Calculated properties

Sn2CuSeS3 (R-3m, #166) was studied in DFT-r2SCAN, where its average DOS within approximately ±0.4 eV of the Fermi level equals 0.359 states/eV per atom.
Within DFT-r2SCAN, the point defect Co_Cu (site 1 of 2) in BiCu3S4 (I-42m, #121) (Co doping level: 8.33%) is found to have an average DOS within approximately ±0.4 eV of the Fermi level of 0.548 states/eV per atom.
Sn substituting for Ga in YPd5Ga (P4/mmm) (1 in 4) was studied in DFT-HSE06, where its average DOS within approximately ±0.4 eV of the Fermi level equals 0.218 states/eV per atom.
Within r2SCAN+rVV10, ScFeGa3 (Pm-3m) is found to have an average DOS within approximately ±0.4 eV of the Fermi level of 0.457 states/eV per atom, a spin polarisation in the vicinity of the Fermi level of -21.09 % and a largest single-site spin moment (m_max) of 1.201 μ_B.